Compound & Symmetry & Case & Functional & Calculated minimum vertical band gap [eV] \\
\hline
MoWSSe3 & P3m1 & +1% (0001) biaxial strain & PBE0@PBE & 2.633 \\
Ti2Zr3Pb5O15 & Cm & uniaxially strained by +2% along [100] & PBE0 & 4.618 \\
calcite LuBO3 & R-3c & -2% biaxial strain in the (0001) plane & HSE06@PBE & 7.408 \\
SnGeS4 & - & sheet & HSE06+D3(BJ) & 2.001 \\